Computed values

r2SCAN meta-GGA gives V5Se4S4 [#12] an electron effective mass for density of states calculations of 6.7 m0, an effective density of states in the conduction band at 300 K of 4.3e+20 cm⁻³, an energy separation to the next conduction band of the same spin of 0.00 eV, a ΔE from CBM to opposite-spin CBM of 0.19 eV, a hole effective mass of 2.0 m0 and a DOS effective mass m*_DOS (holes) of 3.5 m0.
r2SCAN meta-GGA predicts that SrCaGeS4 [#11] has an electron effective mass for density of states calculations of 1.1 m0, an effective density of states in the conduction band at 300 K of 2.8e+19 cm⁻³, a splitting between the lowest and second-lowest conduction bands of 0.06 eV, a hole effective mass of 0.96 m0, a DOS effective mass m*_DOS (holes) of 1.4 m0 and an effective valence band density of states (300 K) of 4.3e+19 cm⁻³.
r²SCAN+rVV10 gives Cs2TlCl5 [#62] an electron effective mass for density of states calculations of 1.1 m0, an effective density of states in the conduction band at 300 K of 2.8e+19 cm⁻³, a splitting between the lowest and second-lowest conduction bands of 0.00 eV, a hole effective mass of 5.1 m0, a DOS effective mass m*_DOS (holes) of 11 m0 and an effective valence band density of states (300 K) of 9.1e+20 cm⁻³.
r2SCAN meta-GGA gives Na3MoO4Cl [P4/nmm] an electron effective mass for density of states calculations of 2.9 m0, an effective density of states in the conduction band at 300 K of 1.2e+20 cm⁻³, a splitting between the lowest and second-lowest conduction bands of 0.08 eV, a hole effective mass of 18 m0, a DOS effective mass m*_DOS (holes) of 27 m0 and an effective valence band density of states (300 K) of 3.6e+21 cm⁻³.
r²SCAN+rVV10 predicts that BaSrSiS4 [#11] has an electron effective mass for density of states calculations of 1.7 m0, an effective density of states in the conduction band at 300 K of 5.4e+19 cm⁻³, a splitting between the lowest and second-lowest conduction bands of 0.39 eV, a hole effective mass of 1.2 m0, a DOS effective mass m*_DOS (holes) of 3.0 m0 and an effective valence band density of states (300 K) of 1.3e+20 cm⁻³.
r²SCAN+U predicts that AgFe(SeO3)2 [#33] has an electron effective mass for density of states calculations of 13 m0, an effective density of states in the conduction band at 300 K of 1.1e+21 cm⁻³, an energy separation to the next conduction band of the same spin of 0.00 eV, a hole effective mass of 3.9 m0, a DOS effective mass m*_DOS (holes) of 5.0 m0 and an effective valence band density of states (300 K) of 2.8e+20 cm⁻³.
r2SCAN meta-GGA predicts that K3PdH5 [P4/mbm] has an electron effective mass for density of states calculations of 1.8 m0, an effective density of states in the conduction band at 300 K of 6.2e+19 cm⁻³, a splitting between the lowest and second-lowest conduction bands of 0.00 eV, a hole effective mass of 2.0 m0, a DOS effective mass m*_DOS (holes) of 1.8 m0 and an effective valence band density of states (300 K) of 6e+19 cm⁻³.
r²SCAN+rVV10 predicts that C22H40N2O4 [#2] has an electron effective mass for density of states calculations of 8.7 m0, an effective density of states in the conduction band at 300 K of 6.5e+20 cm⁻³, a splitting between the lowest and second-lowest conduction bands of 0.98 eV, a hole effective mass of 32 m0, a DOS effective mass m*_DOS (holes) of 16 m0 and an effective valence band density of states (300 K) of 1.6e+21 cm⁻³.
r²SCAN+rVV10 predicts that KPdUSe3 [#63] has an electron effective mass for density of states calculations of 6.1 m0, an effective density of states in the conduction band at 300 K of 3.8e+20 cm⁻³, an energy separation to the next conduction band of the same spin of 0.00 eV, a hole effective mass of 2.8 m0, a DOS effective mass m*_DOS (holes) of 6.7 m0 and an effective valence band density of states (300 K) of 4.4e+20 cm⁻³.
r2SCAN meta-GGA predicts that Be4B6O12S [#217] has an electron effective mass for density of states calculations of 1.5 m0, an effective density of states in the conduction band at 300 K of 4.6e+19 cm⁻³, a splitting between the lowest and second-lowest conduction bands of 0.15 eV, a hole effective mass of 3.7 m0, a DOS effective mass m*_DOS (holes) of 19 m0 and an effective valence band density of states (300 K) of 2e+21 cm⁻³.
r2SCAN meta-GGA gives LiAgInF5 [#15] an electron effective mass for density of states calculations of 0.58 m0, an effective density of states in the conduction band at 300 K of 1.1e+19 cm⁻³, a splitting between the lowest and second-lowest conduction bands of 2.63 eV, a hole effective mass of 24 m0, a DOS effective mass m*_DOS (holes) of 22 m0 and an effective valence band density of states (300 K) of 2.5e+21 cm⁻³.
r2SCAN meta-GGA gives Ca2Ge7O16 [P-4b2] an electron effective mass for density of states calculations of 0.39 m0, an effective density of states in the conduction band at 300 K of 6e+18 cm⁻³, a splitting between the lowest and second-lowest conduction bands of 1.33 eV, a hole effective mass of 9.9 m0, a DOS effective mass m*_DOS (holes) of 12 m0 and an effective valence band density of states (300 K) of 1e+21 cm⁻³.
r2SCAN meta-GGA gives Na5LuW4O16 [I41/a] an electron effective mass for density of states calculations of 3.9 m0, an effective density of states in the conduction band at 300 K of 1.9e+20 cm⁻³, a splitting between the lowest and second-lowest conduction bands of 0.06 eV, a hole effective mass of 13 m0, a DOS effective mass m*_DOS (holes) of 13 m0 and an effective valence band density of states (300 K) of 1.1e+21 cm⁻³.
r²SCAN+rVV10 predicts that Ag2BeCl4 [#121] has an electron effective mass for density of states calculations of 0.41 m0, an effective density of states in the conduction band at 300 K of 6.5e+18 cm⁻³, a splitting between the lowest and second-lowest conduction bands of 2.39 eV, a hole effective mass of 2.7 m0, a DOS effective mass m*_DOS (holes) of 7.0 m0 and an effective valence band density of states (300 K) of 4.6e+20 cm⁻³.
r²SCAN+U gives Mn2Nb3VO12 [#7] an electron effective mass for density of states calculations of 11 m0, an effective density of states in the conduction band at 300 K of 8.8e+20 cm⁻³, an energy separation to the next conduction band of the same spin of 0.00 eV, a ΔE from CBM to opposite-spin CBM of 0.31 eV, a hole effective mass of 8.6 m0 and a DOS effective mass m*_DOS (holes) of 7.4 m0.
r²SCAN+U gives CaFe4O6 [#63] an electron effective mass for density of states calculations of 16 m0, an effective density of states in the conduction band at 300 K of 1.7e+21 cm⁻³, an energy separation to the next conduction band of the same spin of 0.00 eV, a hole effective mass of 36 m0, a DOS effective mass m*_DOS (holes) of 24 m0 and an effective valence band density of states (300 K) of 2.9e+21 cm⁻³.
r2SCAN meta-GGA gives FrCuScF6 [#74] an electron effective mass for density of states calculations of 11 m0, an effective density of states in the conduction band at 300 K of 9.5e+20 cm⁻³, an energy separation to the next conduction band of the same spin of 3.13 eV, a hole effective mass of 8.0 m0, a DOS effective mass m*_DOS (holes) of 10 m0 and an effective valence band density of states (300 K) of 8.1e+20 cm⁻³.
r²SCAN+U predicts that trilayer nickelate La4Ni3O8 has an electron effective mass for density of states calculations of 2.7 m0, an effective density of states in the conduction band at 300 K of 1.1e+20 cm⁻³, an energy separation to the next conduction band of the same spin of 0.09 eV, a hole effective mass of 8.8 m0, a DOS effective mass m*_DOS (holes) of 7.2 m0 and an effective valence band density of states (300 K) of 4.9e+20 cm⁻³.
r2SCAN meta-GGA gives CaMg6ZnO8 [P4/mmm] an electron effective mass for density of states calculations of 0.35 m0, an effective density of states in the conduction band at 300 K of 5.3e+18 cm⁻³, a splitting between the lowest and second-lowest conduction bands of 2.39 eV, a hole effective mass of 1.2 m0, a DOS effective mass m*_DOS (holes) of 3.1 m0 and an effective valence band density of states (300 K) of 1.3e+20 cm⁻³.
r2SCAN meta-GGA predicts that BaLaNpO6 [#163] has an electron effective mass for density of states calculations of 40 m0, an effective density of states in the conduction band at 300 K of 6.3e+21 cm⁻³, a splitting between the lowest and second-lowest conduction bands of 0.00 eV, a hole effective mass of 2.9 m0, a DOS effective mass m*_DOS (holes) of 5.2 m0 and an effective valence band density of states (300 K) of 3e+20 cm⁻³.
r²SCAN+U predicts that Na2Mn(AsO4)(CO3) [#11] has an electron effective mass for density of states calculations of 3.0 m0, an effective density of states in the conduction band at 300 K of 1.3e+20 cm⁻³, an energy separation to the next conduction band of the same spin of 0.28 eV, a ΔE from CBM to opposite-spin CBM of 2.31 eV, a hole effective mass of 4.9 m0 and a DOS effective mass m*_DOS (holes) of 6.9 m0.
r2SCAN meta-GGA predicts that BaP4O11 [#14] has an electron effective mass for density of states calculations of 0.60 m0, an effective density of states in the conduction band at 300 K of 1.2e+19 cm⁻³, a splitting between the lowest and second-lowest conduction bands of 0.10 eV, a DOS effective mass m*_DOS (holes) of 21 m0, an effective valence band density of states (300 K) of 2.5e+21 cm⁻³ and an E(VB) − E(VB−1) of 0.00 eV.
r2SCAN meta-GGA gives BaPb(SO4)2 [#26] an electron effective mass for density of states calculations of 1.3 m0, an effective density of states in the conduction band at 300 K of 3.8e+19 cm⁻³, a splitting between the lowest and second-lowest conduction bands of 0.80 eV, a hole effective mass of 7.5 m0, a DOS effective mass m*_DOS (holes) of 6.8 m0 and an effective valence band density of states (300 K) of 4.5e+20 cm⁻³.
r2SCAN meta-GGA predicts that CuCd2(AsO4)2 [P-1] has an electron effective mass for density of states calculations of 21 m0, an effective density of states in the conduction band at 300 K of 2.3e+21 cm⁻³, an energy separation to the next conduction band of the same spin of 0.25 eV, a hole effective mass of 9.0 m0, a DOS effective mass m*_DOS (holes) of 9.7 m0 and an effective valence band density of states (300 K) of 7.5e+20 cm⁻³.